{"compound": "C18H18Br2N2O2", "space_group": "P-1", "method": "HSE06+D3(BJ)", "calculated minimum vertical band gap [eV]": 4.503, "directionally averaged hole effective mass (harmonic mean) [m₀]": 3.990}
{"compound": "Gd2Fe2O3Se2", "space_group": "I4/mmm", "method": "MACE-MPA-0 (machine-learned potential)", "lowest Γ-point phonon frequency excluding acoustic modes (imaginary reported as negative) [cm^-1]": 39.39}
{"compound": "PbSn2ZnTe4", "space_group": "P4mm", "system": "at a pressure of 6 GPa", "method": "PBEsol", "calculated energy gap [eV]": 0.00}
{"compound": "BiSbSe3", "space_group": "C2/m", "method": "SG4", "electronic density of states near the Fermi level (within about 0.2 eV) [states/eV per atom]": 0.110}